According to r2SCAN+rVV10, La₄P₂TeSe (space group No. 10) has a distance between the nearest lanthanum and phosphorus atoms of 2.95 Å, a distance between the nearest lanthanum and selenium atoms of 3.16 Å and a distance between the nearest lanthanum and tellurium atoms of 3.21 Å.

According to r2SCAN+rVV10, Tl₃Na₃GeI₈ (space group No. 166) has a distance between the nearest germanium and iodine atoms of 3.05 Å, a distance between the nearest sodium and iodine atoms of 3.18 Å and a distance between the nearest thallium and iodine atoms of 3.46 Å.

At the r2SCAN meta-GGA level, Al₂IrTi₃C (space group No. 227) shows a distance between the nearest titanium and carbon atoms of 2.17 Å and a distance between the nearest iridium and aluminum atoms of 2.51 Å.

According to r2SCAN meta-GGA, Nb2V4Si3C3 (space group C2/c) has a distance between the nearest vanadium and carbon atoms of 2.03 Å, a distance between the nearest niobium and carbon atoms of 2.19 Å and a distance between the nearest vanadium and silicon atoms of 2.55 Å.

At the r2SCAN+rVV10 level, Np₃ScRb₄S₈ (space group No. 166) shows a distance between the nearest scandium and sulfur atoms of 2.67 Å, a distance between the nearest neptunium and sulfur atoms of 2.80 Å and a distance between the nearest rubidium and sulfur atoms of 3.29 Å.

At the r2SCAN meta-GGA level, AgPt₂Mg₆ (space group No. 164) shows a distance between the nearest magnesium and silver atoms of 2.63 Å and a distance between the nearest magnesium and platinum atoms of 2.71 Å.

At the r2SCAN+rVV10 level, C₁₉H₁₆O₂ (space group No. 4) shows a distance between the nearest carbon and hydrogen atoms of 1.08 Å, a distance between the nearest carbon and oxygen atoms of 1.24 Å and a shortest C–C bond length of 1.33 Å.

At the r2SCAN+rVV10 level, RbLiOsBr6 (space group P312) shows a distance between the nearest osmium and bromine atoms of 2.49 Å, a distance between the nearest lithium and bromine atoms of 2.66 Å and a distance between the nearest rubidium and bromine atoms of 3.38 Å.

At the r2SCAN meta-GGA level, Na3PbIn3O8 (space group R-3m) shows a distance between the nearest lead and oxygen atoms of 2.18 Å, a distance between the nearest indium and oxygen atoms of 2.21 Å and a distance between the nearest sodium and oxygen atoms of 2.47 Å.

At the r2SCAN+U level, Am₃Cr₄AcO₁₂ (space group No. 6) shows a distance between the nearest chromium and oxygen atoms of 1.96 Å, a distance between the nearest americium and oxygen atoms of 2.37 Å and a distance between the nearest actinium and oxygen atoms of 2.48 Å.

According to r2SCAN meta-GGA, NiHoSb₂ (space group No. 129) has a distance between the nearest nickel and antimony atoms of 2.53 Å, a shortest Sb–Sb bond length of 3.06 Å and a distance between the nearest holmium and nickel atoms of 3.10 Å.

At the r2SCAN meta-GGA level, Sn₄Au₂Y₃ (space group No. 12) shows a distance between the nearest gold and tin atoms of 2.68 Å, a distance between the nearest yttrium and gold atoms of 3.00 Å and a distance between the nearest yttrium and tin atoms of 3.13 Å.

At the r2SCAN+U level, K₂CaCu₆O₁₈As₄ (space group No. 5) shows a distance between the nearest arsenic and oxygen atoms of 1.67 Å, a distance between the nearest copper and oxygen atoms of 1.91 Å, a distance between the nearest calcium and oxygen atoms of 2.29 Å and a distance between the nearest potassium and oxygen atoms of 2.64 Å.

According to r2SCAN+rVV10, C₉H₁₈AgClN₆S₃ (space group No. 161) has a distance between the nearest nitrogen and hydrogen atoms of 1.01 Å, a distance between the nearest carbon and hydrogen atoms of 1.09 Å, a distance between the nearest carbon and nitrogen atoms of 1.34 Å, a distance between the nearest carbon and sulfur atoms of 1.70 Å, a distance between the nearest hydrogen and chlorine atoms of 2.22 Å and a distance between the nearest silver and sulfur atoms of 2.54 Å.

At the r2SCAN+rVV10 level, (NH₄)₄(UO₂)₂(C₂O₄)₃(SCN)₂·2H₂O (space group No. 2) shows a distance between the nearest oxygen and hydrogen atoms of 0.97 Å, a distance between the nearest nitrogen and hydrogen atoms of 1.02 Å, a distance between the nearest carbon and nitrogen atoms of 1.18 Å, a distance between the nearest carbon and oxygen atoms of 1.23 Å, a distance between the nearest carbon and sulfur atoms of 1.60 Å and a distance between the nearest uranium and oxygen atoms of 1.78 Å.

At the r2SCAN+rVV10 level, Cs₃Br₃F (space group No. 12) shows a shortest Br–Br bond length of 2.37 Å, a distance between the nearest cesium and fluorine atoms of 2.74 Å and a distance between the nearest cesium and bromine atoms of 3.53 Å.

At the r2SCAN+rVV10 level, C₄H₂N₃S₂ (space group No. 2) shows a distance between the nearest carbon and hydrogen atoms of 1.08 Å, a distance between the nearest carbon and nitrogen atoms of 1.32 Å and a distance between the nearest nitrogen and sulfur atoms of 1.64 Å.

According to r2SCAN meta-GGA, Ir₂Lu₂O₇ pyrochlore has a distance between the nearest iridium and oxygen atoms of 2.00 Å and a distance between the nearest lutetium and oxygen atoms of 2.18 Å.

According to r2SCAN+U+rVV10, Co(H₂SeO₃)₂Cl₂·2H₂O (space group No. 14) has a distance between the nearest hydrogen and oxygen atoms of 0.98 Å, a distance between the nearest selenium and oxygen atoms of 1.67 Å, a distance between the nearest cobalt and oxygen atoms of 2.06 Å and a distance between the nearest hydrogen and chlorine atoms of 2.17 Å.

At the r2SCAN meta-GGA level, Pd₃SrAs (space group No. 129) shows a distance between the nearest palladium and arsenic atoms of 2.39 Å and a distance between the nearest strontium and palladium atoms of 3.13 Å.

According to r2SCAN meta-GGA, VTiCrTe₄ (space group No. 8) has a distance between the nearest chromium and tellurium atoms of 2.74 Å, a distance between the nearest vanadium and tellurium atoms of 2.78 Å and a distance between the nearest titanium and tellurium atoms of 2.79 Å.

According to r2SCAN+rVV10, ZnCeRbSe₃ (space group No. 63) has a distance between the nearest zinc and selenium atoms of 2.43 Å, a distance between the nearest cerium and selenium atoms of 2.96 Å and a distance between the nearest rubidium and selenium atoms of 3.45 Å.

According to r2SCAN meta-GGA, CaIrInGa (space group C2/m) has a distance between the nearest iridium and gallium atoms of 2.52 Å, a distance between the nearest iridium and indium atoms of 2.79 Å and a distance between the nearest calcium and iridium atoms of 2.95 Å.

At the r2SCAN meta-GGA level, ZnAuNiSc (space group No. 216) shows a distance between the nearest nickel and zinc atoms of 2.72 Å, a distance between the nearest scandium and gold atoms of 2.72 Å and a distance between the nearest scandium and nickel atoms of 2.72 Å.